Simulation summary

## interstitial O near the interface of amorphous HfO2 on amorphous Al2O3, 1.9 Å into the amorphous Al2O3 from interface 1, bonded to 1 Al + 2 Hf at charge +2, bonded to 2 Al + 1 Hf at charge -2
TASK results
remark: one site in one model; the glass itself may hold the carrier; the defect moves or rebonds away from this site; not converged with the cell's size; its depth differs with its charge; the same calculation in HSE06 missed its lab check
E(+2/0) − E_V, with E_V of amorphous HfO2: 0.29 eV

## HfO2/SiO2 bilayer on (001)-oriented Si0.5Ge0.5 epitaxially strained to the Si lattice, added O atom (bonded to 1 H at 0.96 Å and 1 Si at 1.64 Å with an angle of 118°; 0.3 Å into the amorphous SiO2 from the Si0.5Ge0.5/SiO2 interface at the channel's upper face) at a Si dangling bond (backed by one Ge, one O and one Si) with added OH (charge 0; 0.2 Å into the amorphous SiO2 from the Si0.5Ge0.5/SiO2 interface at the channel's upper face) in a stack
DFT-HSE06 results
remark: one small model of the interface; the alloy is an ordered stand-in
q_O (IAO, ground state): -0.82 e

## rutile (TiO2), Pt_Ti, net spin 0 μB at charge 0 and 1 μB at charge -1
r2SCAN + one-dimensional multiphonon theory with HSE06 coupling results
remark: depends on the cell's size; from an extrapolated curve; such values missed their lab check badly, and real capture can be far faster
electron trapping cross-section at room temperature, direct multiphonon mechanism, trap charge 0 before capture: 4.5e-16 cm²

## amorphous multicomponent oxide with In, Ga and Zn cations in a mole ratio of 2:1:3, Ga atom (neighbours O at 1.79, 1.84, 1.88 and 1.88 Å; nearest metal Zn at 2.87 Å), defect-free, quenched sample 4
DFT-r2SCAN results
remark: not checked against measurements; a learned potential made the glass
initial-state Ga 1s core-level binding energy shift relative to the Ga average in the defect-free film: -0.02 eV

## initially bare Si(111), with adatoms and rest atoms (2×2), after adsorbing 11.7 Br per nm², 1.53 nm² cell
r2SCAN+rVV10 results
remark: a rebuilt layer, which a real surface needn't reach; this coverage is unstable against its neighbours, or a lower structure was missed
mean net atomic charge (Bader) before modification, surface Si that gains 1 added Br neighbors: 0.04 e
starting mean length of the surviving Si–Si back bonds at surface Si to which 1 added Br will be bonded: 2.389 Å
⟨d(Si–Si)⟩ of the intact back bonds after modification for surface Si bonded to 1 of the added Br atoms: 2.357 Å

## Ag (Fm-3m), in shear on (111) along [1-10], other stresses relaxed
DFT-r2SCAN results
volumetric strain at a shear strain of 17.5%: 0.6 %

## Ti2AlN (P63/mmc), Y on Ti's site
RPBE on r2SCAN geometries results
remark: not checked against measurements
Y impurity formation energy, referenced to bulk Y and bulk Ti: 1.56 eV

## PtSi (Pnma, #62), free-standing 1.79 nm thick (001) film, 24 atomic layers, both faces Si-terminated and cut 0.66 Å above the next Pt layer, 300 K, current along [010]
PBEsol on rescaled r2SCAN geometries results
remark: not checked against measurements
Sharvin conductance per unit width with E_F shifted by -0.2 eV: 11.7 G₀/nm
Sharvin conductance per unit width with E_F shifted by -0.1 eV: 11.2 G₀/nm
Sharvin conductance per unit width with E_F shifted by +0.1 eV: 9.96 G₀/nm
Sharvin conductance per unit width with E_F shifted by +0.2 eV: 9.91 G₀/nm

## amorphous In2O3, O atom (of a hydroxyl; neighbours In at 2.22 Å (which has 6 O), In at 2.25 Å (6 O), In at 2.27 Å (6 O); H at 0.985 Å; 0.98 Å from the defect) at interstitial H (charge +1; as a hydroxyl; nearest metals In at 2.4 Å, In at 2.7 Å, In at 2.8 Å, In at 2.9 Å and In at 3.7 Å)
DFT-r2SCAN results
remark: such values missed their lab check; a learned potential made the glass
¹⁷O quadrupolar coupling constant C_Q: -4.48 MHz
quadrupolar asymmetry: 0.26

## bare TiN(100) surface, one impact of a neutral 25 eV Xe atom, incident along the normal, aimed at a point 0.1 Å from the highest Ti atom, on a line that passes 0.10 Å from Ti 0.2 Å below the top and 0.10 Å from N 2.2 Å below the top, slab at 0 K, depths below the host's highest atom, negative above it
r2SCAN molecular dynamics results
remark: one trajectory, not a mean
instantaneous penetration depth of the projectile at 1.3 fs: -4.47 Å
instantaneous penetration depth of the projectile at 11.6 fs: -3.85 Å
instantaneous penetration depth of the projectile at 22.3 fs: -3.20 Å
instantaneous penetration depth of the projectile at 33 fs: -2.55 Å
instantaneous penetration depth of the projectile at 44.1 fs: -1.90 Å
instantaneous penetration depth of the projectile at 51.8 fs: -1.54 Å

## CH3CHCH* dissociation to CH3CCH* + H* on the RuAl(110) surface exposing both Al and Ru
r2SCAN+rVV10//rev-vdW-DF2 results
remark: the same calculation in rev-vdW-DF2 missed its lab check; the saddle is mainly another motion than the bond's breaking; the slab's lower magnetic state isn't used
activation energy from the adsorbed reactant: 0.34 eV

## reaction Ru(C6H6)(chd)* + O* → Ru(C6H6)* + cyclo[CH(O)CH2CH2CHCHCH]* on Ru(10-15), chd: 1,3-cyclohexadiene
harmonic transition-state theory on optB88-vdW//rev-vdW-DF2 results
remark: the same calculation in rev-vdW-DF2 missed its lab check on barriers; an adsorbate's ring lies on the surface, and has nearly left its metal; only an estimate, as no saddle converged
common logarithm of the rate constant of the forward reaction in s⁻¹ per site, at 200 °C and unit coverages: -5.6
common logarithm of the rate constant of the forward reaction in s⁻¹ per site, at 300 °C and unit coverages: -2.2
common logarithm of the rate constant of the forward reaction in s⁻¹ per site, at 400 °C and unit coverages: 0.2